First-principles data

Ba₂NiTe₄O₁₀Cl₂ [No. 2], evaluated at temperature T = 600 K by r2SCAN+U => median mean free path of heat carriers 7.2 nm, median vg (heat carriers) 1.9 km s⁻¹, median relaxation time τ of the heat carriers 3.6 ps
Li4Sr3Ge2N6 [C2/m], at 600 K by r2SCAN => median mean free path of heat carriers 4.2 nm, median vg (heat carriers) 2.7 km s⁻¹, median relaxation time τ of the heat carriers 1.5 ps
BaY₂NiO₅ [No. 71], evaluated at temperature T = 300 K by r2SCAN+U => median mean free path of heat carriers 7.5 nm, median vg (heat carriers) 2.8 km s⁻¹, median relaxation time τ of the heat carriers 3.3 ps
Ca₃TaN₃ [No. 63], evaluated at temperature T = 300 K by r2SCAN => median mean free path of heat carriers 33 nm, median vg (heat carriers) 3.1 km s⁻¹, median relaxation time τ of the heat carriers 9.9 ps